Calculated properties

compound, case, method, remark, ¹⁷O QCC (C_Q) [MHz]
a-InGaZnO4 cooled at a rate of 270 × 10¹² K/s, "O atom (bonded to 1 In and 3 Zn; 3.05 Å from the defect) at interstitial H (charge -1; as H on metal; nearest metals Ga at 1.8 Å, Zn at 1.8 Å, Zn at 2.0 Å, Ga at 2.7 Å and In at 3.5 Å)", LAK on r²SCAN geometries, such values missed their lab check; a learned potential made the glass; usually not the lowest form at this charge, 2.03